formula, symmetry, system, theory, "distance from Mo to its nearest atom (at the core, charge 0) [Å]", "Löwdin charge of Mo (at the core, charge 0) [e]", distance of its best site from the core's centre (charge 0) [Å], excess Voronoi volume of its best site in the clean core (charge 0) [%]
SiC (silicon carbide), #186, "molybdenum replacing silicon at the carbon-core 30° Shockley partial basal dislocation, 4H polytype, Burgers vector 1/3⟨1-100⟩, line along ⟨11-20⟩, glide plane (0001), core structure: glide set, with its core atoms paired along the line, one defect per 12.3 Å of line", DFT (r2SCAN), 1.82, 1.10, 1.3, 1.2